monoclinic ZnSiPBi (Cc) by DFT (PBEsol) -> mean distance from the Bi site to its 4 nearest neighbours 2.687 Å
cubic Ag3BiO4 (P-43m) by DFT (r2SCAN) (remark: doubtful) -> mean distance from the Bi site to its 4 nearest neighbours 2.048 Å
monoclinic Al6N3As2Bi (Cm) by DFT (r2SCAN) -> mean distance from the Bi site to its 4 nearest neighbours 2.786 Å
monoclinic In3GaAs3Bi (Cm) by DFT (r2SCAN) -> mean distance from the Bi site to its 4 nearest neighbours 2.801 Å
InGaAl8As4Bi6 (Pm) by DFT (r2SCAN) -> mean distance from the Bi site to its 4 nearest neighbours 2.724 Å
monoclinic In3Al3As4Bi2 (Cm) by DFT (r2SCAN) -> mean distance from the Bi site to its 4 nearest neighbours 2.751 Å
monoclinic CdBiP (C2) by DFT (r2SCAN) -> mean distance from the Bi site to its 4 nearest neighbours 2.927 Å
monoclinic InGaAl4Bi2Sb4 (Cm) by hybrid DFT (HSE06) -> mean distance from the Bi site to its 4 nearest neighbours 2.766 Å